- ZrW₃S₇Te in P3m1: LDA density of states within about 0.4 eV of the Fermi energy 0.158 states/eV per atom
- SnCd₅Ca₅Li in Imm2: r2SCAN density of states within about 0.4 eV of the Fermi energy 0.497 states/eV per atom
- Pt2S2SeTe in P1, Cm order with 46% unlike pairs: rev-vdW-DF2 density of states within about 0.4 eV of the Fermi energy 0.290 states/eV per atom
- ZrPtSb in Pnma: PBEsol density of states within about 0.4 eV of the Fermi energy 0.581 states/eV per atom
- Cr₆Ti₃Hf₅ in Pm: r2SCAN density of states within about 0.4 eV of the Fermi energy 1.123 states/eV per atom
- In₂Ta₃S₆ in R32: PBEsol density of states within about 0.4 eV of the Fermi energy 0.263 states/eV per atom
- PbAs in C2/m, uniaxially strained by -4.5% along [001], zero transverse strain: optB88-vdW density of states within about 0.4 eV of the Fermi energy 0.202 states/eV per atom
- Ti₃TaSi₄C₈ in R3m, at p = 2 GPa: r2SCAN+SOC density of states within about 0.4 eV of the Fermi energy 0.162 states/eV per atom